Crystal & Symmetry & Case & Functional & Result & measured \\
\hline
AlSb & - & -1% biaxial strain parallel to (111) & HSEsol & calculated E$_{g}$^dir 2.194 eV & unstrained AlSb (F-43m): smallest direct gap = 2.22 eV (300 K) \\
Cs2TeBr4I2 & I4/mmm & - & HISS & calculated E$_{g}$^dir 2.811 eV; reciprocal of the direction-averaged inverse hole effective mass 0.970 mₑ; G$_{VRH}$ 4.91 GPa; Young's modulus (Voigt–Reuss–Hill average) 12.41 GPa; ν$_{VRH}$ 0.262; speed of sound (longitudinal, polycrystalline) 1.871 km/s & - \\